DFT results

r2SCAN + spin-orbit coupling run on monoclinic Pd3Mn2Mg in P2/m, no. 10 finished: magnetic anisotropy constant = 0.077 MJ/m³
r2SCAN + spin-orbit coupling run on FeNiGa in P3m1 finished: magnetic anisotropy constant = -0.068 MJ/m³, magnetic anisotropy energy = -0.010 meV per magnetic atom
r2SCAN run on orthorhombic Na2HgHF6 in Pnnm, no. 58 finished: quadrupole coupling size (Hg) = 229 MHz, highest NQR line (Hg) = 116 MHz
r2SCAN+rVV10 with HSE06 band edges run on tetragonal HfO2(101) grown on rhombohedral TlBiS2(0001) (remark: this method missed its lab check) finished: conduction offset (film less substrate) = 2.30 eV
r2SCAN + spin-orbit coupling run on rhombohedral CrInSe2 in R3m, no. 160 finished: orbital moments (spins along c, In) = 0.007 μB, orbital moments (spins along c, Cr) = 0.004 μB, orbital moments (spins along a, Cr) = -0.001 μB
r2SCAN + spin-orbit coupling run on Sr2Cu2ZnO2Se2 in I4/mmm, holes (remark: The undoped crystal's own electrons and holes change the coefficient by 10 μV/K or more up to 10¹⁸ per cm³ at 900 K, and the second set's often at heavier doping and lower temperature too. Those values hang on the gap, and on giving electrons and holes the same relaxation time. r2SCAN usually makes a gap too narrow. HSE06 gives these bands a gap of 1.86 eV) finished: highest power factor over relaxation time (with a coefficient of at least 100 microvolt per K, 300 K) = 12 ×10¹⁰ W/(m K² s)
r2SCAN run on orthorhombic Ir3Mg2Si in Cmmm, no. 65 finished: field gradient's asymmetry (Si) = 0.26
r2SCAN + spin-orbit coupling run on orthorhombic SnCsPS4 in Pnma, no. 62 finished: undoped Seebeck coefficient (900 K) = -107 μV/K
r2SCAN+U run on triclinic V2CrO6 in P-1, no. 2 finished: site moments (Cr) = 2.42 μB
r2SCAN+rVV10 run on tetragonal TeSe in I4/m, no. 87 finished: daylight through a 10 nm film = 25 %
r2SCAN with hybrid band edges run on amorphous Sr0.8Zr0.2O1.2 in contact with GaN (remark: a learned potential made the glass; this method missed its lab check) finished: hole barrier = 0.18 eV
r2SCAN run on orthorhombic Zn2PdIr2MgY3 in Amm2, no. 38 finished: field gradient Vzz (Ir) = 20.1 ×10²¹ V/m², field gradient's asymmetry (Ir) = 0.42
r2SCAN with HSE06 band edges run on monoclinic ZrPO4F in C2/c, no. 15, substitutional S on the F site, optimal growth conditions for forming the defect (remark: further charges may be stable) finished: formation energy with Fermi level at valence band top (charge +1) = 0.25 eV
r2SCAN + spin-orbit coupling run on tetragonal Ni9MnNb2 in P4/mmm, no. 123 finished: magnetic anisotropy constant = -0.20 MJ/m³, magnetic anisotropy energy = -0.18 meV per magnetic atom
r2SCAN+rVV10 run on Ba4RhCl3 in P2/c finished: magnetic moment = 0.00 μB/atom
r2SCAN + spin-orbit coupling run on orthorhombic CrTi5 in Cmmm, no. 65 finished: magnetic anisotropy constant = 0.0073 MJ/m³, magnetic anisotropy energy = 0.0016 meV per magnetic atom